Computed values

(tert-butylimido)tris(dimethylamido)tantalum adsorbed on methylated amorphous SiO2 (a model of SiOCH), with 2.8 Si-CH3 and 1.4 OH per nm² (1.45 nm² cell, gas at 10 Pa) was studied in transition-state theory on optB88-vdW//r2SCAN+rVV10 (remark: not checked against measurements; one patch of a glass that a learned potential made; the slab may have a lower form), where its log10 of the equilibrium fractional coverage by the intact molecule, ignoring reactions (250 °C) equals -7.1.
Within transition-state theory on r2SCAN+rVV10, (ethylcyclopentadienyl)(pyrrolyl)ruthenium adsorbed on clean Ru(0001) (1.01 nm² periodic slab, gas held at 10 Pa) (remark: crowded by its periodic images; the adsorbed molecule has a nearly broken bond) is found to have a log10 of the equilibrium fractional coverage by the intact molecule, ignoring reactions (250 °C) of 0.0.
Bis(acetylacetonato)dioxomolybdenum adsorbed on a full inhibitor layer of acetic acid (bound by AcOH + NH2* → C2H3O2* + NH3; 4.3 per nm²) on non-crystalline Si<sub>3</sub>N<sub>4</sub> with 4.3 surface NH<sub>2</sub> and 4.3 surface NH per square nanometer (1.16 nm² periodic slab, gas held at 10 Pa) was studied in transition-state theory on optB88-vdW//r2SCAN+rVV10 (remark: not checked against measurements; one patch of a glass that a learned potential made; the slab has a lower form; with estimated vibrations), where its log10 of the equilibrium fractional coverage by the intact molecule, ignoring reactions (250 °C) equals -3.4.